First-principles data

| crystal | space group | system | functional | electronic density of states near the Fermi level (within about 0.4 eV) [states/eV per atom] |
|---|---|---|---|---|
| Au2CuSn3 | P312 | neutral V_Cu defect, 36-atom cell | r²SCAN+SOC | 0.370 |